Computed values

formula, space group, case, theory, remark, result
Ge3Si2Sn, No. 156, "neutral silicon-on-germanium antisite defect (SiGe) (next to 4 Ge), 24-atom simulation cell", rSCAN, doubtful, electronic density of states near the Fermi level (within about 0.4 eV) 0.034 states/eV per atom
Co3Ir, P63/mmc, "Cu substituting for Ir, 1 in 6", PBE, -, electronic density of states near the Fermi level (within about 0.4 eV) 1.266 states/eV per atom; spin polarization near the Fermi level -17.58 %; total magnetic moment per cell 30.22 Bohr magnetons; largest atomic spin magnetic moment 1.604 Bohr magnetons
CSZr2 MAX phase, -, "phosphorus atom occupying a carbon lattice site (PC), substituted fraction x = 1/8", r2SCAN, -, electronic density of states near the Fermi level (within about 0.4 eV) 0.257 states/eV per atom
C5GeSi6, No. 8, "gallium atom occupying a silicon lattice site (GaSi) (site 2 of 6), dopant: Ga, 8.33%", r2SCAN, -, electronic density of states near the Fermi level (within about 0.4 eV) 0.040 states/eV per atom
Mo3Ta, No. 225, -, PBEsol, -, "electronic density of states near the Fermi level (within about 0.4 eV) 0.499 states/eV per atom; Drude ħω_p (rms average over x, y and z) 7.358 eV; directionally averaged resistivity–mean free path product 7.466 10⁻¹⁶ Ω m²; enthalpy of mixing ΔH_mix with respect to pure Im-3m molybdenum and Im-3m tantalum -117.5 meV/atom"
MoReSn2S8, Pmm2, "neutral S interstitial, 24-atom cell", r2SCAN+rVV10, -, electronic density of states near the Fermi level (within about 0.4 eV) 0.306 states/eV per atom
N5NiScV3, No. 38, -, PBEsol, -, electronic density of states near the Fermi level (within about 0.4 eV) 0.550 states/eV per atom
C54 TiSi2, Fddd, "W substituting for Ti, 1 in 12", r2SCAN, -, electronic density of states near the Fermi level (within about 0.4 eV) 0.302 states/eV per atom
Ag4CaCdI2N2, No. 139, -, PBEsol, -, electronic density of states near the Fermi level (within about 0.4 eV) 0.032 states/eV per atom; arithmetic mean of the Voigt and Reuss shear moduli 22.19 GPa; isotropic Young's modulus in the Voigt–Reuss–Hill (VRH) scheme 61.00 GPa; maximum zone-centre vibrational frequency of the computational cell 423.9 cm-1
B2FeNi, No. 26, -, r2SCAN, -, electronic density of states near the Fermi level (within about 0.4 eV) 0.359 states/eV per atom
ordered Zr0.25Ti0.75Si, No. 6, "neutral zirconium-on-titanium antisite defect (ZrTi) (site 2 of 3), 32-atom simulation cell", r2SCAN, -, electronic density of states near the Fermi level (within about 0.4 eV) 0.352 states/eV per atom
Al4AsPS3, No. 187, -, PW91, -, electronic density of states near the Fermi level (within about 0.4 eV) 0.158 states/eV per atom
In4N2PSb, No. 1, "neutral nitrogen vacancy (VN) (site 1 of 2), 32-atom simulation cell", r2SCAN, -, electronic density of states near the Fermi level (within about 0.4 eV) 0.148 states/eV per atom
Mo3N4V, No. 164, "neutral nitrogen vacancy (Vac_N) (next to 6 Mo), 32-atom simulation cell", r2SCAN, -, electronic density of states near the Fermi level (within about 0.4 eV) 0.423 states/eV per atom
HfSi6Ta2, No. 21, "neutral silicon vacancy (VSi) (10-fold site), 36-atom simulation cell", PBEsol, -, electronic density of states near the Fermi level (within about 0.4 eV) 0.315 states/eV per atom
Ag3Sb, Pmmn, "Pb substituting for Ag (site 1 of 2), 16.7% Pb", revPBE, -, electronic density of states near the Fermi level (within about 0.4 eV) 0.300 states/eV per atom